Simulation summary

crystal	space group	case	method	calculated band gap [eV]
Hf$_{2}$ZrVN$_{4}$	P3m1	cell parameters taken from Hf$_{2}$ZrTaN$_{4}$	r2SCAN+SOC	0.00